Sr3Sn2O7 in #63, interstitial O (O_i) diffusion, path: the easiest; r2SCAN on a learned potential's paths; migration barrier 1.18 eV
AlAs, interstitial Zr (Zr_i) diffusion, q = +1, unpaired electrons: 3; HSE (remark: If the spin changes on the way, to 1 unpaired electrons, the barrier in r2SCAN could be as low as 1.82 eV); migration barrier (in all three dimensions) 2.34 eV
Y2O3, Zn migration by the interstitial mechanism, bixbyite, charge +2; RPA+ on r2SCAN's orbitals (remark: this method missed its lab check); migration barrier (in all three dimensions) 0.72 eV
garnet Y3Al5O12, interstitial Zr (Zr_i) diffusion, q = +4; HSE (remark: In r2SCAN a form with the displaced host atom further from the guest, or the host further rearranged, lies up to 0.2 eV below the lowest compact form); migration barrier (in all three dimensions) 2.02 eV
GaAs, vacancy-mediated Al diffusion on the Ga sublattice, q = -3; HSE (remark: this method missed its lab check); migration barrier (in all three dimensions) 2.04 eV
ZrO2, Ta migration by the interstitial mechanism, monoclinic, charge +2, unpaired electrons: 1; RPA+ on HSE06's orbitals (remark: this method missed its lab check); migration barrier (along [1 0 1]) 2.67 eV
L12 ScAl3, Al vacancy (V_Al) diffusion, path: the easiest; r2SCAN on a learned potential's paths; migration barrier 1.04 eV
ZnSe, interstitial Ni (Ni_i) diffusion, q = 0; r²SCAN (remark: this method missed its lab check); migration barrier (in all three dimensions) 0.49 eV
ordered zinc-blende InGaAs2, interstitial Br (Br_i) diffusion, q = +1; HSE (remark: not checked against measurements); migration barrier (within the (0 0 1) plane) 1.24 eV
bulk 2H-MoS2, vacancy-mediated Cl diffusion on the S sublattice, q = +1; HSE (remark: In r2SCAN, at the highest saddle, a mostly empty level lies below the host's valence edge, so the defect may not quite hold this charge there; this method missed its lab check); migration barrier (within the (0 0 1) plane) 3.11 eV
β-Ga2O3, interstitial H (H_i) diffusion, q = +1; CCSD(T) embedded in RPA+ (remark: this method missed its lab check); migration barrier (along [0 1 0]) 0.38 eV
GaP, interstitial Ru (Ru_i) diffusion, q = +2; r²SCAN (remark: At the highest saddle the closed shell isn't the lowest electronic state; If the spin changes on the way, to 2 unpaired electrons, the barrier in r2SCAN in the smaller cell could be as low as 1.57 eV); migration barrier (in all three dimensions) 1.69 eV